{"formula": "LiAgPdCl6", "sg": "No. 102", "xc": "DFT-HSE06", "calculated min. direct gap [eV]": 1.14, "calculated SOC-corrected band gap [eV]": 1.11}
{"formula": "KNaPrTaO5", "sg": "No. 129", "xc": "DFT-HSE06", "remark": "4f levels left out", "calculated min. direct gap [eV]": 4.91, "calculated SOC-corrected band gap [eV]": 4.91, "calculated lowest direct bandgap including spin-orbit interaction [eV]": 4.91}
{"formula": "MgScAlS4", "sg": "No. 74", "xc": "DFT-HSE06", "calculated min. direct gap [eV]": 2.09, "calculated SOC-corrected band gap [eV]": 2.06}
{"formula": "Ba3Al4O9", "sg": "No. 2", "xc": "DFT-HSE06", "calculated min. direct gap [eV]": 5.53, "calculated SOC-corrected band gap [eV]": 5.41}
{"formula": "Mo4O4(PO4)5", "sg": "No. 9", "xc": "DFT-HSE06", "calculated min. direct gap [eV]": 1.43}
{"formula": "TiBrCl3", "sg": "No. 31", "xc": "DFT-HSE06", "calculated min. direct gap [eV]": 4.13, "calculated SOC-corrected band gap [eV]": 4.03}
{"formula": "C6H5ClN2O", "sg": "P21/c", "xc": "DFT-HSE06", "calculated min. direct gap [eV]": 4.93, "calculated SOC-corrected band gap [eV]": 4.86}
{"formula": "KNa2NpI6", "sg": "No. 146", "xc": "DFT-HSE06", "calculated min. direct gap [eV]": 3.62}
{"formula": "RbAgCu2I4", "sg": "No. 23", "xc": "r²SCAN+rVV10", "calculated min. direct gap [eV]": 2.92, "calculated SOC-corrected band gap [eV]": 2.45}
{"formula": "Rb6H2ICl3", "sg": "C2/m", "xc": "DFT-HSE06", "calculated min. direct gap [eV]": 4.49, "calculated SOC-corrected band gap [eV]": 4.41, "calculated lowest direct bandgap including spin-orbit interaction [eV]": 4.48}
{"formula": "Na2YCuF8", "sg": "No. 2", "xc": "DFT-HSE06", "calculated min. direct gap [eV]": 3.66, "calculated SOC-corrected band gap [eV]": 3.65}
{"formula": "Sc2NiPdSb2", "sg": "No. 6", "xc": "DFT-r2SCAN", "calculated min. direct gap [eV]": 0.25, "calculated SOC-corrected band gap [eV]": 0.13}